First-principles data

With GGA-PBEsol, we obtain for a neutral Rh interstitial in YRhAu2 (I4/mmm) (36-atom cell) a density of states N(E) averaged over approximately E$_F$ ± 0.4 eV of 0.435 states/eV per atom.
Calculations on a substitutional S impurity at the As site in AlB$_2$PAs$_2$ (Imm2) (1 in 18) with HSE06 hybrid DFT yield a calculated largest energy gap near the Fermi level of 1.233 eV and a calculated E$_{LUMO}$ − E$_{HOMO}$ of 0.000 eV.
With HSE06 hybrid DFT, we obtain for a substitutional Mo impurity at the Ti site in G-phase Al$_{16}$Co$_7$Ti$_6$ (1 in 6) a density of states N(E) averaged over approximately E$_F$ ± 0.4 eV of 0.370 states/eV per atom.
With MEAM (force field), we obtain for Co4FeNi3 (P-6m2) a G$_{VRH}$ of 87.73 GPa, a Young's modulus (Voigt–Reuss–Hill average) of 231.8 GPa, a second-order elastic constant C$_{11}$ of 326.1 GPa, a second-order elastic constant C$_{12}$ of 154.5 GPa, a second-order elastic constant C$_{13}$ of 152.4 GPa and a second-order elastic constant C$_{33}$ of 372.3 GPa.
With r2SCAN meta-GGA, we obtain for Ti$_3$SiCN (P$\bar{3}$m1) a density of states N(E) averaged over approximately E$_F$ ± 0.4 eV of 0.327 states/eV per atom.
Calculations on Zr$_4$N (Cmce) with MS-B86bl yield a density of states N(E) averaged over approximately E$_F$ ± 0.2 eV of 0.714 states/eV per atom.
With HSE06 hybrid DFT, we obtain for Cu$_3$VZr$_2$ (R$\bar{3}$m) a second-order elastic constant C$_{13}$ of 69.04 GPa, a second-order elastic constant C$_{33}$ of 179.3 GPa, a second-order elastic constant C$_{44}$ of 42.86 GPa, an ω$_{max}$(Γ) of the simulation cell of 279.1 cm⁻¹, a maximum site-projected spin moment of 2.555 μ_B and a ν (Hill average) of 0.365.
Calculations on a neutral Te vacancy (site 3 of 5) in Mg4CdTe5 (R3m) (30-atom cell) with HSE06 hybrid DFT yield a mean outward displacement of first-shell atoms from the defect site of -0.328 angstrom and a largest host-atom relaxation distance of 0.481 angstrom.